Computed values

compound & symmetry & case & method & remark & result \\
\hline
Pt4Cu3Ge & I4/mmm & (114) surface & RPBE & on (114), O next to Ge, H to Cu and Pt & RPBE dissociative adsorption energy of H2O (adjacent fragments) 0.14 eV \\
AlSb & - & - & the study of doping limits (r²SCAN, against HSE06's band edges) & - & EC − EF at the n-type doping limit -0.05 eV \\
Ca2NiCoSi4O12 & C2 & - & r²SCAN+U & - & formation energy -2.88 eV per atom \\
Li2TaO3 (105) & Immm & - & r²SCAN & - & surface energy 0.99 J m-2 \\